transition-state theory on rev-vdW-DF2//r²SCAN+rVV10 run on amorphous HfO2 with a surface F density of 6.7 nm⁻², reaction [C6H7N]* + HfCl4 → [C6H7N]·HfCl4 at a full inhibitor layer of aniline (bound by aniline → aniline*; 3.3 per nm²), less one molecule per cell,, 1.19 nm² cell, gas at 10 Pa (remark: not checked against measurements; one patch of a glass that a learned potential made; the slab has a lower form; with estimated vibrations) finished: base-10 logarithm of the per-site net rate in s⁻¹ at 150 °C, assuming no competing reactions = -1.1, base-10 logarithm of the per-site net rate in s⁻¹ at 250 °C, assuming no competing reactions = -0.9, base-10 logarithm of the per-site net rate in s⁻¹ at 350 °C, assuming no competing reactions = -0.9